Compound & Case & Method & Remark & ¹⁷O quadrupole coupling constant (C_Q) [MHz] \\
\hline
glassy InGaZnO₄ & O atom (bonded to 1 In, 1 Ga and 1 Zn; 2.89 Å from the defect) at interstitial H (charge -1; as H on metal; nearest metals Zn at 1.8 Å, In at 2.0 Å, Ga at 2.8 Å, Ga at 3.1 Å and In at 3.2 Å) & HSE06 on r²SCAN geometries & such values missed their lab check; a learned potential made the glass; usually not the lowest form at this charge & 4.37 \\